First-principles data

- N(CH$_3$)$_3$* + O* → CH$_3$N(CH$_2$)CH$_3$* + OH* step on the (110) surface of Mo: optB88-vdW//rev-vdW-DF2 (remark: the same calculation in rev-vdW-DF2 missed its lab check) barrier height from the separately adsorbed reactants 1.46 eV
- the reaction CH2CHO* + O* → CH2CO* + OH* on Ir(111): RPBE//rev-vdW-DF2 (remark: a lower path, on which other bonds change too, may exist) barrier height from the separately adsorbed reactants 1.40 eV
- reaction Ru(chd)(CO)3* + O* → Ru(chd)(CO)2* + CO2* on Ru(0001) precovered with 7.5 O per nm², 1.59 nm² cell, chd: 1,3-cyclohexadiene: rev-vdW-DF2 (remark: this method missed its lab check on clean surfaces' barriers; the barrier may be too low, as DFT didn't follow the whole path; DFT didn't follow the whole path) barrier height from the separately adsorbed reactants 2.10 eV
- reaction ScCl$_3$* + AlI$_2$* → AlClI$_2$* + ScCl$_2$* on the Al/Sc-terminated Al$_3$Sc(111) surface: r²SCAN+rVV10//rev-vdW-DF2 (remark: the same calculation in rev-vdW-DF2 missed its lab check; the barrier may be too low, as DFT didn't follow the whole path; the top lies below the separated reactants or products) barrier height from the separately adsorbed reactants 0.54 eV
- CH$_3$N(CH$_2$)CH$_2$C(CH$_2$)O* + O* → CH$_2$N(CH$_2$)CH$_2$C(CH$_2$)O* + OH* step on the (111) surface of Cu: rev-vdW-DF2 (remark: this method missed its lab check) barrier height from the separately adsorbed reactants 0.66 eV
- the reaction Ni(Cp)* + H* → Ni* + CpH* on Ni(111): rev-vdW-DF2 (remark: this method missed its lab check; a lower path, on which other bonds change too, may exist; only an estimate, as no saddle converged) barrier height from the separately adsorbed reactants 1.34 eV
- reaction between surface-bound NH$_3$ and one chlorine adatom that leaves NH$_2$ and HCl adsorbed on the Si-terminated (10$\bar{1}$1) face of hexagonal MoSi$_2$: rev-vdW-DF2 (remark: this method missed its lab check; the barrier may be too low, as DFT didn't follow the whole path) barrier height from the separately adsorbed reactants 1.44 eV
- reaction Al(CH$_3$)$_3$Cl* + CoCl* → Al(CH$_3$)$_2$Cl* + Co(CH$_3$)Cl* on the Al/Co-terminated CoAl(110) surface: RPBE//rev-vdW-DF2 (remark: the program warned about an electronic state; the path may rise further; only an estimate, as no saddle converged) barrier height from the separately adsorbed reactants 1.07 eV
- the reaction RhF6* + B* → RhF5* + BF* on Rh(111): RPBE//rev-vdW-DF2 barrier height from the separately adsorbed reactants 0.68 eV
- elementary step Al(C$_2$H$_5$)$_2$* + TiBr$_4$* → Al(C$_2$H$_5$)$_2$Br* + TiBr$_3$* on Al-terminated Al$_3$Ti(110): RPBE//rev-vdW-DF2 (remark: the program warned about an electronic state; a reactant or product has no intact minimum) barrier height from the separately adsorbed reactants 0.50 eV
- MoCl* + H* → Mo* + HCl* on an Si-terminated Mo$_3$Si(110) slab: RPBE//rev-vdW-DF2 (remark: the top lies below the separated reactants or products) barrier height from the separately adsorbed reactants 1.71 eV
- reaction Pt(MeCp)(CH3)3* + H* → Pt(MeCp)(CH3)2* + CH4* on Si-terminated PtSi(011) (axes b < a < c): optB88-vdW//rev-vdW-DF2 (remark: the same calculation in rev-vdW-DF2 missed its lab check) barrier height from the separately adsorbed reactants 1.01 eV
- the reaction iPr-amd* + NH3* → HiPr-amd* + NH2* on Co(0001), HiPr-amd: N,N'-diisopropylacetamidine, iPr-amd: N,N'-diisopropylacetamidinate: optB88-vdW//rev-vdW-DF2 (remark: the same calculation in rev-vdW-DF2 missed its lab check) barrier height from the separately adsorbed reactants 1.08 eV
- reaction RhF* + H* → Rh* + HF* on Al/Rh-terminated RhAl(110): r²SCAN+rVV10//rev-vdW-DF2 (remark: the same calculation in rev-vdW-DF2 missed its lab check; the saddle is only one stage's, and another may be higher; DFT didn't follow the whole path) barrier height from the separately adsorbed reactants 0.67 eV